Simulation summary

## surface reaction Ta(HCl)(NH)Cl₄* → Ta(NH)Cl₄* + HCl* on the N termination of ε-phase TaN(101̄1)
harmonic transition-state theory on RPBE//rev-vdW-DF2 results
remark: a lower path, on which other bonds change too, may exist; a reactant or product has no intact minimum; further bonds break past the saddle
log10 of the forward rate coefficient in s⁻¹ at 200 °C: 5.2
log10 of the forward rate coefficient in s⁻¹ at 300 °C: 6.6
log10 of the forward rate coefficient in s⁻¹ at 400 °C: 7.5

## loss of one H atom from adsorbed AlH₂(CH₃) to the Al/Co-terminated CoAl(110) surface, leaving AlH(CH₃)* and H*
harmonic transition-state theory on RPBE//rev-vdW-DF2 results
log10 of the forward rate coefficient in s⁻¹ at 200 °C: 13.0
log10 of the forward rate coefficient in s⁻¹ at 300 °C: 13.1
log10 of the forward rate coefficient in s⁻¹ at 400 °C: 13.1
log10 of the reverse reaction rate per site in s⁻¹ at unit coverages and 300 °C: 11.9
log10 γ at 300 °C, γ = reaction probability per gas-surface collision: 0.0